DFT results

1. fcc tin: GGA-PBE second-order elastic constant C44 15.34 GPa